First-principles data

InGaZnO4 quenched into the amorphous state at 3 K ps⁻¹, Zn atom (bonded to 5 O; 2.37 Å from the defect) at interstitial H (charge +1; as a hydroxyl; nearest metals Zn at 2.4 Å, Zn at 2.4 Å, In at 2.5 Å, Ga at 2.6 Å and Ga at 2.9 Å) / HSE06 on r²SCAN geometries (remark: such values missed their lab check; a learned potential made the glass; includes a lasting rearrangement of the glass) / quadrupole coupling C_Q of ⁶⁷Zn: -19.4 MHz